Relaxed structures from a DFT study of SiMe3(NMe2) adsorbed on AlN(10-10), with one OH on each top Al and one H on each top N

They can include metastable forms and reference structures, such as a clean host or a free molecule. Learned potentials proposed many of the starting structures, and made any amorphous part.

A slab (Al48C5H39N49O12Si), relaxed in r2SCAN+rVV10 with the first 66 atoms held:
154
Lattice="10.556 0 0 -4.6852 8.7729 0 0 0 34" pbc="T T F"
H 3.759 1.331 5
H 6.495 2.793 5.001
H -1.322 4.256 5
H 1.415 5.717 5.001
H 4.154 7.18 5
H -3.665 8.642 5.001
O 1.744 0.235 5.521
O 4.482 1.697 5.521
O 7.219 3.159 5.521
O -0.599 4.622 5.521
O 2.139 6.083 5.521
O 4.877 7.546 5.521
H 8.129 1.276 6.295
H 0.311 2.738 6.295
H 3.049 4.2 6.295
H 5.787 5.662 6.295
H -2.032 7.125 6.295
H 0.706 8.587 6.295
Al 1.382 0.71 7.15
N 8.305 0.917 7.241
Al 4.12 2.172 7.15
N 0.487 2.38 7.241
Al 6.857 3.634 7.15
N 3.225 3.842 7.241
Al -0.961 5.096 7.15
N 5.963 5.304 7.241
Al 1.777 6.558 7.15
N -1.856 6.766 7.241
Al 4.515 8.021 7.15
N 0.882 8.228 7.241
Al 6.636 0.75 8.088
N 3.014 0.944 8.072
Al -1.182 2.212 8.088
N 5.751 2.406 8.072
Al 1.556 3.675 8.088
N 8.489 3.868 8.072
Al 4.293 5.137 8.088
N 0.671 5.33 8.072
Al -3.525 6.599 8.088
N 3.409 6.792 8.072
Al -0.787 8.061 8.088
N -4.409 8.254 8.072
N 6.924 0.212 9.869
Al 2.738 1.462 9.861
N -0.894 1.675 9.868
Al 5.475 2.924 9.861
N 1.844 3.137 9.868
Al -2.343 4.386 9.861
N 4.582 4.599 9.869
Al 0.395 5.848 9.861
N -3.237 6.061 9.869
Al 3.133 7.31 9.861
N -0.499 7.523 9.869
Al -4.685 8.772 9.861
Al 5.278 0.001 10.768
N 1.645 0.212 10.762
Al 8.015 1.463 10.768
N 4.383 1.675 10.762
Al 0.197 2.925 10.768
N 7.121 3.137 10.762
Al 2.935 4.387 10.768
N -0.697 4.599 10.762
Al 5.673 5.849 10.768
N 2.041 6.061 10.762
Al -2.145 7.311 10.768
N 4.778 7.523 10.762
Al 1.369 0.731 12.553
N 8.295 0.945 12.556
Al 4.105 2.192 12.552
N 0.476 2.406 12.558
Al 6.844 3.657 12.551
N 3.211 3.866 12.556
Al -0.975 5.118 12.553
N 5.95 5.33 12.555
Al 1.762 6.581 12.552
N -1.867 6.793 12.56
Al 4.502 8.043 12.551
N 0.867 8.254 12.56
N 5.752 2.406 13.448
N 3.41 6.791 13.448
Al 6.648 0.733 13.452
N 3.015 0.941 13.456
Al -1.169 2.193 13.46
Al 1.567 3.656 13.458
N -2.065 3.866 13.453
Al 4.303 5.117 13.453
N 0.671 5.332 13.455
Al -3.515 6.581 13.456
Al -0.777 8.039 13.471
N -4.409 8.256 13.452
Al -0.007 0.017 15.234
N 6.931 0.217 15.232
Al 2.727 1.48 15.234
Al 5.463 2.945 15.226
N 1.845 3.138 15.244
Al -2.357 4.412 15.23
N 4.577 4.597 15.238
Al 0.385 5.868 15.236
N 7.313 6.062 15.237
Al 3.123 7.333 15.225
N -0.888 1.676 15.251
N -0.501 7.522 15.272
N 1.662 0.186 16.086
N 4.398 1.651 16.076
N 7.134 3.112 16.074
N -0.683 4.571 16.078
N 2.057 6.038 16.076
N 4.792 7.498 16.076
Al 8.026 1.442 16.158
Al 0.214 2.903 16.169
Al 2.945 4.365 16.164
Al 5.678 5.822 16.16
Al -2.144 7.279 16.195
Al 0.615 8.759 16.17
H 1.459 0.534 17.03
H 4.208 1.993 17.025
H 6.925 3.451 17.02
H -0.889 4.918 17.022
H 1.867 6.39 17.022
H 4.596 7.836 17.025
O 8.215 0.877 17.793
O 0.463 2.373 17.806
O 3.135 3.811 17.802
O 5.83 5.242 17.791
O -2.097 6.641 17.787
O 0.945 8.284 17.801
H 1.24 2.743 18.245
H 1.733 8.697 18.181
H 3.864 4.205 18.296
H 6.575 5.636 18.265
H 8.866 1.315 18.351
H -1.505 6.723 18.567
H 8.274 4.109 18.772
H 1.181 6.359 19.217
H 0.409 4.765 19.258
H -1.224 3.157 19.816
C 8.449 3.8 19.805
C 0.594 5.674 19.834
H 7.59 3.203 20.124
H -3.619 6.903 20.113
N -0.666 6.318 20.197
H 0.124 8.258 20.173
H 1.202 5.402 20.711
Si -1.902 5.292 20.91
C -0.426 7.602 20.853
C 7.078 6.292 21.007
H 6.213 5.63 21.098
H -1.374 8.084 21.097
H 0.157 7.497 21.78
H -3.486 6.959 21.872
H -0.495 4.133 22.607
C -1.414 4.724 22.627
H 8.361 4.1 23.069
H -1.253 5.571 23.299

A slab (Al48C5H39N49O12Si), relaxed in r2SCAN+rVV10 with the first 66 atoms held:
154
Lattice="10.556 0 0 -4.6852 8.7729 0 0 0 34" pbc="T T F"
H 3.759 1.331 5
H 6.495 2.793 5.001
H -1.322 4.256 5
H 1.415 5.717 5.001
H 4.154 7.18 5
H -3.665 8.642 5.001
O 1.744 0.235 5.521
O 4.482 1.697 5.521
O 7.219 3.159 5.521
O -0.599 4.622 5.521
O 2.139 6.083 5.521
O 4.877 7.546 5.521
H 8.129 1.276 6.295
H 0.311 2.738 6.295
H 3.049 4.2 6.295
H 5.787 5.662 6.295
H -2.032 7.125 6.295
H 0.706 8.587 6.295
Al 1.382 0.71 7.15
N 8.305 0.917 7.241
Al 4.12 2.172 7.15
N 0.487 2.38 7.241
Al 6.857 3.634 7.15
N 3.225 3.842 7.241
Al -0.961 5.096 7.15
N 5.963 5.304 7.241
Al 1.777 6.558 7.15
N -1.856 6.766 7.241
Al 4.515 8.021 7.15
N 0.882 8.228 7.241
Al 6.636 0.75 8.088
N 3.014 0.944 8.072
Al -1.182 2.212 8.088
N 5.751 2.406 8.072
Al 1.556 3.675 8.088
N 8.489 3.868 8.072
Al 4.293 5.137 8.088
N 0.671 5.33 8.072
Al -3.525 6.599 8.088
N 3.409 6.792 8.072
Al -0.787 8.061 8.088
N -4.409 8.254 8.072
N 6.924 0.212 9.869
Al 2.738 1.462 9.861
N -0.894 1.675 9.868
Al 5.475 2.924 9.861
N 1.844 3.137 9.868
Al -2.343 4.386 9.861
N 4.582 4.599 9.869
Al 0.395 5.848 9.861
N -3.237 6.061 9.869
Al 3.133 7.31 9.861
N -0.499 7.523 9.869
Al -4.685 8.772 9.861
Al 5.278 0.001 10.768
N 1.645 0.212 10.762
Al 8.015 1.463 10.768
N 4.383 1.675 10.762
Al 0.197 2.925 10.768
N 7.121 3.137 10.762
Al 2.935 4.387 10.768
N -0.697 4.599 10.762
Al 5.673 5.849 10.768
N 2.041 6.061 10.762
Al -2.145 7.311 10.768
N 4.778 7.523 10.762
Al 1.369 0.732 12.553
N 8.294 0.944 12.556
Al 4.104 2.192 12.553
N 0.476 2.406 12.558
Al 6.844 3.656 12.551
N 3.211 3.866 12.556
Al -0.974 5.118 12.552
N 5.949 5.329 12.554
Al 1.763 6.581 12.552
N -1.866 6.793 12.559
Al 4.501 8.043 12.551
N 0.867 8.254 12.561
N 5.751 2.406 13.449
N 8.491 3.865 13.449
N 3.41 6.792 13.449
Al 6.648 0.733 13.454
N 3.014 0.942 13.458
Al -1.169 2.192 13.458
Al 1.567 3.656 13.459
Al 4.304 5.117 13.454
N 0.671 5.332 13.455
Al 7.04 6.58 13.452
Al -0.777 8.04 13.47
N -4.409 8.256 13.453
Al -0.006 0.016 15.235
N 6.931 0.218 15.236
Al 2.728 1.48 15.239
N -0.887 1.675 15.249
Al 5.464 2.944 15.228
N 1.845 3.137 15.248
Al 8.199 4.41 15.226
N 4.577 4.596 15.24
Al 0.382 5.871 15.236
N 7.312 6.061 15.229
Al 3.123 7.333 15.227
N -0.504 7.525 15.27
N 1.662 0.185 16.096
N 4.399 1.65 16.082
N 7.136 3.112 16.074
N -0.686 4.575 16.074
N 2.054 6.04 16.076
N 4.793 7.496 16.078
Al 8.029 1.443 16.161
Al 0.207 2.909 16.166
Al 2.943 4.37 16.163
Al 5.681 5.821 16.16
Al -2.148 7.273 16.189
Al 0.616 8.754 16.174
H 1.455 0.545 17.035
H 4.21 2 17.029
H 6.934 3.458 17.019
H -0.898 4.927 17.016
H 1.861 6.393 17.021
H 4.595 7.833 17.027
O 8.238 0.893 17.798
O 0.43 2.377 17.807
O 3.134 3.828 17.803
O 5.87 5.254 17.794
O -2.076 6.577 17.758
O 0.933 8.252 17.8
H 6.673 5.616 18.198
H 1.707 8.66 18.211
H 8.967 1.27 18.302
H 1.178 2.776 18.268
H 3.868 4.206 18.3
H -1.786 6.9 18.642
H 3.594 0.806 18.949
H -4.088 8.097 19.021
H 2.77 2.05 19.902
H 0.157 0.723 20
C 3.317 1.106 19.962
C -4.11 8.487 20.042
H 0.22 6.041 20.137
H -1.933 4.954 20.229
H 0.344 7.782 20.346
N -1.612 7.02 20.437
H 4.247 1.302 20.501
H 7.17 5.893 20.583
H 5.761 7.865 20.622
C -0.182 6.894 20.695
C -2.322 5.801 20.806
Si -2.394 8.555 20.779
H 0.039 6.734 21.76
H -2.213 5.557 21.873
C 2.168 0.103 22.62
H 1.68 1.061 22.818
H 3.155 0.135 23.087
H -3.101 8.101 23.124

A slab (Al48C5H39N49O12Si), relaxed in r2SCAN+rVV10 with the first 66 atoms held:
154
Lattice="10.556 0 0 -4.6852 8.7729 0 0 0 34" pbc="T T F"
H 3.759 1.331 5
H 6.495 2.793 5.001
H -1.322 4.256 5
H 1.415 5.717 5.001
H 4.154 7.18 5
H -3.665 8.642 5.001
O 1.744 0.235 5.521
O 4.482 1.697 5.521
O 7.219 3.159 5.521
O -0.599 4.622 5.521
O 2.139 6.083 5.521
O 4.877 7.546 5.521
H 8.129 1.276 6.295
H 0.311 2.738 6.295
H 3.049 4.2 6.295
H 5.787 5.662 6.295
H -2.032 7.125 6.295
H 0.706 8.587 6.295
Al 1.382 0.71 7.15
N 8.305 0.917 7.241
Al 4.12 2.172 7.15
N 0.487 2.38 7.241
Al 6.857 3.634 7.15
N 3.225 3.842 7.241
Al -0.961 5.096 7.15
N 5.963 5.304 7.241
Al 1.777 6.558 7.15
N -1.856 6.766 7.241
Al 4.515 8.021 7.15
N 0.882 8.228 7.241
Al 6.636 0.75 8.088
N 3.014 0.944 8.072
Al -1.182 2.212 8.088
N 5.751 2.406 8.072
Al 1.556 3.675 8.088
N 8.489 3.868 8.072
Al 4.293 5.137 8.088
N 0.671 5.33 8.072
Al -3.525 6.599 8.088
N 3.409 6.792 8.072
Al -0.787 8.061 8.088
N -4.409 8.254 8.072
N 6.924 0.212 9.869
Al 2.738 1.462 9.861
N -0.894 1.675 9.868
Al 5.475 2.924 9.861
N 1.844 3.137 9.868
Al -2.343 4.386 9.861
N 4.582 4.599 9.869
Al 0.395 5.848 9.861
N -3.237 6.061 9.869
Al 3.133 7.31 9.861
N -0.499 7.523 9.869
Al -4.685 8.772 9.861
Al 5.278 0.001 10.768
N 1.645 0.212 10.762
Al 8.015 1.463 10.768
N 4.383 1.675 10.762
Al 0.197 2.925 10.768
N 7.121 3.137 10.762
Al 2.935 4.387 10.768
N -0.697 4.599 10.762
Al 5.673 5.849 10.768
N 2.041 6.061 10.762
Al -2.145 7.311 10.768
N 4.778 7.523 10.762
Al 1.367 0.731 12.552
N 8.295 0.945 12.558
Al 4.106 2.194 12.551
N 0.473 2.405 12.558
Al 6.844 3.656 12.553
N 3.211 3.866 12.554
Al -0.975 5.118 12.553
N 5.952 5.332 12.558
Al 1.763 6.58 12.551
N -1.87 6.792 12.56
Al 4.503 8.043 12.552
N 0.871 8.255 12.555
N 3.409 6.793 13.449
Al 6.649 0.731 13.456
N 3.014 0.944 13.451
Al -1.171 2.194 13.461
N 5.754 2.403 13.45
Al 1.566 3.654 13.457
N -2.067 3.869 13.457
Al 4.302 5.117 13.45
N 0.673 5.329 13.45
Al -3.513 6.578 13.47
Al -0.775 8.043 13.454
N -4.408 8.253 13.457
Al -0.009 0.02 15.235
N 6.929 0.215 15.246
Al 2.726 1.481 15.23
Al 5.462 2.946 15.227
N 1.84 3.135 15.244
Al -2.354 4.409 15.239
N 4.575 4.596 15.226
Al 0.385 5.869 15.229
Al 3.123 7.329 15.229
N -0.491 7.528 15.236
N -0.895 1.676 15.252
N 7.317 6.063 15.268
N 1.661 0.186 16.082
N 4.398 1.649 16.076
N 7.13 3.117 16.085
N -0.682 4.576 16.081
N 2.056 6.035 16.076
N 4.792 7.499 16.082
Al 8.022 1.446 16.168
Al 0.207 2.904 16.17
Al 2.946 4.36 16.162
Al 5.667 5.815 16.177
Al -2.121 7.291 16.178
Al 0.606 8.753 16.16
H 1.47 0.534 17.029
H 4.197 1.995 17.022
H 6.929 3.466 17.03
H -0.876 4.934 17.024
H 1.861 6.375 17.025
H 4.584 7.852 17.023
O 8.218 0.892 17.806
O 0.405 2.346 17.805
O 3.14 3.798 17.796
O 5.755 5.177 17.774
O -1.778 6.797 17.801
O 0.827 8.206 17.797
H 3.932 4.169 18.211
H -0.995 7.2 18.199
H 8.917 1.316 18.318
H 1.124 2.743 18.309
H 1.538 8.622 18.297
H 5.851 5.734 18.585
H 5.896 8.44 18.972
H 3.829 7.28 19.197
H -3.197 7.836 19.747
H 5.884 3.542 19.904
H -2.144 5.468 19.887
C 6.287 7.97 19.883
N 5.638 6.68 20.093
C 4.185 6.824 20.128
H 3.703 5.85 20.229
H -4.45 8.676 20.708
C 5.646 3.868 20.92
H 4.562 3.825 21.043
C -2.361 5.554 20.954
H 3.846 7.468 20.953
Si 6.357 5.564 21.249
H -1.874 6.462 21.319
H -1.904 4.706 21.471
H 6.079 3.144 21.615
C 5.965 6.084 23.005
H 4.89 6.075 23.197
H 6.332 7.093 23.212
H 6.432 5.411 23.727
